DFT results

In3IrCa3Ge2(10-10) surface (P-62m, #189), 19.0 Å slab by PBEsol => average DOS within approximately ±0.2 eV of the Fermi level 0.612 states/eV per atom
Ni2La3Ge2(100) surface (Immm, #71), 8.5 Å slab by N12 => average DOS within approximately ±0.2 eV of the Fermi level 0.993 states/eV per atom
GaRh2CaGe(100) surface (P4/nmm, #129), 4.1 Å slab by r2SCAN => average DOS within approximately ±0.2 eV of the Fermi level 0.497 states/eV per atom
Y5SnS4 (I4/m), (110) surface, 12.5 Å film by r2SCAN => average DOS within approximately ±0.2 eV of the Fermi level 0.410 states/eV per atom
IrCo5Ni (I4mm), (100) surface, 3.8 Å film by PBEsol => average DOS within approximately ±0.2 eV of the Fermi level 1.467 states/eV per atom, near-E_F spin polarization -59.75 %, max. atomic spin moment m_s 1.935 μB
WTi(010) surface (Cmme, #67), 4.5 Å slab by r2SCAN => average DOS within approximately ±0.2 eV of the Fermi level 1.681 states/eV per atom
Zn2Pd6B(111) surface (Fm-3m, #225), 9.1 Å slab by BEEF-vdW (remark: doubtful) => average DOS within approximately ±0.2 eV of the Fermi level 0.249 states/eV per atom
Cr2W3V3(010) surface (Immm, #71), 4.3 Å slab by GAM => average DOS within approximately ±0.2 eV of the Fermi level 1.513 states/eV per atom